Simulation summary

rev-vdW-DF2 predicts that the reaction RhCl(PF3)2* → Rh(PF3)2* + Cl* on Rh(111) (remark: it probably has a faster way to split) has a breaking Rh-Cl bond distance at the TS of 3.15 Å, an imaginary frequency of the transition state (magnitude, rigid slab) of 26 cm⁻¹, a net charge on the adsorbate at the saddle point (Bader partitioning) of -0.39 e and a ZPE correction to E_a,fwd of 0.00 eV.